Calculated properties

Crystal	Symmetry	Theory	Formation energy from the elements [eV atom⁻¹]
trigonal Gd₂SnI₂	#164	r²SCAN+rVV10	-1.28